## GaAl3PSb2As (Pm)
PW91 results
remark: doubtful: it includes the strain energy of another functional's geometry
energy of mixing from GaAl3PSb3 and GaAl3PAs3 in the Amm2 structure: 20.97 meV/atom